Simulation summary

At the DFT-r2SCAN level, the (010) surface of TaNb2CN2 [Imm2] (8.8 Å film) (remark: doubtful: it includes the strain energy of another functional's geometry) shows a surface energy γ of 1.27 J/m².
According to DFT-PBEsol, a (112̄0)-oriented In₂PSb surface [R3m] (4.4 Å thin film) has a surface energy γ of 0.40 J/m².
According to PET-OMat-S (machine-learned potential), a (112̄0)-oriented InGaAs₂ surface [P3m1] (10.3 Å thin film) has a surface energy γ of 0.39 J/m².
At the DFT-PBEsol level, a (112̄0)-oriented AgAl surface [R3̄m] (4.4 Å thin film) shows a surface energy γ of 1.18 J/m².
At the DFT-r2SCAN level, the (100) surface of ZrCuSiP [P4/nmm] (5.3 Å film) (remark: doubtful: it includes the strain energy of another functional's geometry) shows a surface energy γ of 2.02 J/m².
At the DFT (LDA) level, a (100)-oriented GaAl₂NAs₂ surface [Imm2] (7.6 Å thin film) (remark: doubtful: it includes the strain energy of another functional's geometry) shows a surface energy γ of 0.77 J/m².
According to PET-OMat-S (machine-learned potential), the (11-20) surface of theta-TaN [P-6m2] (4.4 Å film) has a surface energy γ of 2.59 J/m².
According to DFT-PBEsol, a (0001)-oriented α-quartz germanium dioxide surface [P3₂21] (5.7 Å thin film) has a surface energy γ of 1.77 J/m².
At the revPBE level, a (010)-oriented MnP-type palladium monosilicide surface [Pnma] (6.9 Å thin film) (remark: doubtful: it includes the strain energy of another functional's geometry) shows a surface energy γ of 1.32 J/m².
At the SevenNet-l3i5 (machine-learned potential) level, a (0001)-oriented C40 tantalum digermanide surface (17.9 Å thin film) shows a surface energy γ of 1.31 J/m².
At the DFT-PBE level, a (100)-oriented body-centered tetragonal zinc oxide surface (5.6 Å thin film) shows a surface energy γ of 0.51 J/m².
According to PET-OMAD-S (machine-learned potential), a (100)-oriented Mo₂CoS₄ surface [C2/m] (16.9 Å thin film) has a surface energy γ of 2.71 J/m².